DFT results

formula	case	theory	remark	result
amorphous InGaZnO_x (In/Ga/Zn molar ratio 5/1/6)	In atom (neighbours O at 2.12, 2.17, 2.18 and 2.20 Å; H at 1.86 Å; nearest metal Zn at 3.17 Å; 1.86 Å from the defect) at an O vacancy with one H 2.0 Å away (charge -1; as H on metal; the missing O was bonded to 1 In, 1 Ga and 1 Zn; the metals nearest to the vacant site are Zn at 1.6 Å, Ga at 1.7 Å, In at 2.3 Å, Zn at 3.4 Å and In at 3.4 Å)	HSE06 on r2SCAN geometries	such values missed their lab check, which had only other elements; a learned potential made the glass; it may ionize in a larger cell; metals trap two of the electrons, and in HSE06 such forms are almost never as stable as charge +1	¹¹⁵In quadrupolar coupling constant C_Q 171 MHz; electric field gradient asymmetry parameter 0.79
amorphous In-Zn oxide (In:Zn = 2:1)	In atom (bonded to 5 O; 3.81 Å from the defect) at interstitial H (charge -1; as H on metal; nearest metals Zn at 1.6 Å, Zn at 1.8 Å, Zn at 2.9 Å, In at 2.9 Å and In at 3.1 Å)	HSE06 on r2SCAN geometries	such values missed their lab check, which had only other elements; a learned potential made the glass; usually not the lowest form at this charge	¹¹⁵In quadrupolar coupling constant C_Q -263 MHz
amorphous In-Zn oxide (In:Zn = 1:1)	In atom (bonded to 5 O; 3.80 Å from the defect) at an O vacancy with one H 3.4 Å away (charge -1; as H on metal; the missing O was bonded to 3 In and 1 Zn; the metals nearest to the vacant site are Zn at 1.6 Å, In at 1.9 Å, In at 1.9 Å, In at 2.8 Å and In at 3.4 Å)	LAK on r2SCAN geometries	such values missed their lab check, which had only other elements; a learned potential made the glass; it may ionize in a larger cell; metals trap two of the electrons, and in HSE06 such forms are almost never as stable as charge +1	¹¹⁵In quadrupolar coupling constant C_Q -190 MHz
amorphous InGaZnO_x (In/Ga/Zn molar ratio 3/1/2)	In atom (bonded to 6 O; 3.20 Å from the defect) at interstitial H (charge +1; as a hydroxyl; nearest metals Zn at 2.4 Å, Zn at 2.5 Å, Zn at 2.7 Å, Zn at 2.8 Å and Ga at 3.1 Å)	r2SCAN	such values missed their lab check, which had only other elements; a learned potential made the glass	¹¹⁵In quadrupolar coupling constant C_Q -68 MHz; electric field gradient asymmetry parameter 0.57
amorphous ternary oxide containing indium and gallium in a mole ratio of 2 to 1	In atom (bonded to 6 O; 3.40 Å from the defect) at an O vacancy holding two H (charge +2; as one H on metal and a hydroxyl; the missing O was bonded to 2 In and 1 Ga; nearest metals Ga at 1.9 Å, In at 2.2 Å, In at 2.2 Å, In at 3.4 Å and In at 3.7 Å)	HSE06 on r2SCAN geometries	such values missed their lab check, which had only other elements; a learned potential made the glass; the sign means little, as η is near 1	¹¹⁵In quadrupolar coupling constant C_Q 326 MHz
amorphous InGaZnO_x (In/Ga/Zn molar ratio 2/1/3)	In atom (bonded to 5 O; to 6 O without the defect; 2.34 Å from the defect) at an O vacancy (charge 0; the missing O was bonded to 3 In and 1 Zn; nearest metals In at 2.2 Å, In at 2.3 Å, Zn at 2.4 Å, Zn at 3.2 Å and Zn at 3.2 Å)	LAK on r2SCAN geometries	such values missed their lab check, which had only other elements; a learned potential made the glass; it may ionize in a larger cell; includes a lasting rearrangement of the glass	¹¹⁵In quadrupolar coupling constant C_Q -236 MHz
amorphous In-Zn oxide (In:Zn = 5:1)	In atom (bonded to 6 O; 3.67 Å from the defect) at an O vacancy holding one H (charge +1; as H on metal; the missing O was bonded to 2 In and 1 Zn; nearest metals Zn at 1.9 Å, In at 2.2 Å, In at 2.6 Å, Zn at 2.7 Å and In at 3.3 Å)	HSE06 on r2SCAN geometries	such values missed their lab check, which had only other elements; a learned potential made the glass; includes a lasting rearrangement of the glass	¹¹⁵In quadrupolar coupling constant C_Q 113 MHz
amorphous In-Ga-Zn oxide (In:Ga:Zn = 3:2:1)	In atom (bonded to 5 O; to 6 O without the defect; 3.87 Å from the defect) at interstitial H (charge +1; as a hydroxyl; nearest metals Ga at 2.4 Å, In at 2.6 Å, Ga at 2.7 Å, Ga at 3.1 Å and Ga at 3.2 Å)	r2SCAN	such values missed their lab check, which had only other elements; a learned potential made the glass; includes a lasting rearrangement of the glass	¹¹⁵In quadrupolar coupling constant C_Q -209 MHz; electric field gradient asymmetry parameter 0.46
amorphous In-Ga-Zn oxide (In:Ga:Zn = 2:1:1)	In atom (bonded to 6 O; 3.88 Å from the defect) at an O vacancy holding one H (charge -1; as H on metal; the missing O was bonded to 2 In and 1 Ga; nearest metals In at 2.0 Å, In at 2.1 Å, Ga at 2.1 Å, Zn at 2.7 Å and Zn at 3.2 Å)	r2SCAN	such values missed their lab check, which had only other elements; a learned potential made the glass; it may ionize in a larger cell; metals trap two of the electrons, and in HSE06 such forms are almost never as stable as charge +1	¹¹⁵In quadrupolar coupling constant C_Q -198 MHz; electric field gradient asymmetry parameter 0.65
amorphous InGaZnO_x (In/Ga/Zn molar ratio 1/3/2)	In atom (bonded to 6 O; 3.65 Å from the defect) at an O vacancy (charge 0; the missing O was bonded to 3 Ga; nearest metals Ga at 1.6 Å, Ga at 2.5 Å, Zn at 2.6 Å, Ga at 2.6 Å and Ga at 3.3 Å)	LAK on r2SCAN geometries	such values missed their lab check, which had only other elements; a learned potential made the glass	¹¹⁵In quadrupolar coupling constant C_Q -180 MHz
amorphous ternary oxide containing indium and zinc in a mole ratio of 1 to 3	In atom (bonded to 5 O; 2.92 Å from the defect) at interstitial H (charge -1; as a hydroxyl; nearest metals Zn at 2.4 Å, Zn at 2.4 Å, Zn at 2.7 Å, Zn at 2.8 Å and Zn at 2.9 Å)	HSE06 on r2SCAN geometries	such values missed their lab check, which had only other elements; a learned potential made the glass; it may ionize in a larger cell; metals trap two of the electrons, and in HSE06 such forms are almost never as stable as charge +1; includes a lasting rearrangement of the glass	¹¹⁵In quadrupolar coupling constant C_Q 158 MHz
amorphous InGaZnO_x (In/Ga/Zn molar ratio 10/1/1)	In atom (bonded to 6 O at 2.09 to 2.58 Å), pristine structure from quench run 6	r2SCAN	such values missed their lab check, which had only other elements; a learned potential made the glass	¹¹⁵In quadrupolar coupling constant C_Q 286 MHz; electric field gradient asymmetry parameter 0.39
amorphous ternary oxide containing indium and gallium in a mole ratio of 1 to 5	In atom (bonded to 5 O and 1 H; to 6 O without the defect; 1.93 Å from the defect) at an O vacancy holding two H (charge 0; as two H on metals; the missing O was bonded to 1 In and 2 Ga; nearest metals Ga at 1.6 Å, Ga at 2.1 Å, In at 2.4 Å, Ga at 3.2 Å and Ga at 3.6 Å)	r2SCAN	such values missed their lab check, which had only other elements; a learned potential made the glass; the sign means little, as η is near 1	¹¹⁵In quadrupolar coupling constant C_Q -204 MHz; electric field gradient asymmetry parameter 0.97
amorphous ternary oxide containing indium and zinc in a mole ratio of 1 to 2	In atom (bonded to 5 O; 2.79 Å from the defect) at an O vacancy (charge +2; the missing O was bonded to 2 In and 2 Zn; nearest metals Zn at 2.2 Å, Zn at 2.7 Å, In at 2.8 Å, In at 3.0 Å and Zn at 3.1 Å)	r2SCAN	such values missed their lab check, which had only other elements; a learned potential made the glass	¹¹⁵In quadrupolar coupling constant C_Q -128 MHz; electric field gradient asymmetry parameter 0.78
amorphous InGaZnO_x (In/Ga/Zn molar ratio 1/2/1)	In atom (bonded to 5 O; 3.08 Å from the defect) at an O vacancy holding one H (charge -1; as H on metal; the missing O was bonded to 1 In and 2 Ga; nearest metals Ga at 1.7 Å, Ga at 2.1 Å, Ga at 2.5 Å, In at 3.2 Å and In at 3.4 Å)	HSE06 on r2SCAN geometries	such values missed their lab check, which had only other elements; a learned potential made the glass; metals trap two of the electrons, and in HSE06 such forms are almost never as stable as charge +1; includes a lasting rearrangement of the glass	¹¹⁵In quadrupolar coupling constant C_Q -300 MHz
amorphous InGaZnO_x (In/Ga/Zn molar ratio 4/1/1)	In atom (bonded to 5 O; 3.34 Å from the defect) at interstitial H (charge -1; as a hydroxyl; nearest metals In at 2.5 Å, In at 2.7 Å, In at 2.8 Å, In at 3.2 Å and In at 3.3 Å)	r2SCAN	such values missed their lab check, which had only other elements; a learned potential made the glass; metals trap two of the electrons, and in HSE06 such forms are almost never as stable as charge +1; includes a lasting rearrangement of the glass	¹¹⁵In quadrupolar coupling constant C_Q 372 MHz; electric field gradient asymmetry parameter 0.30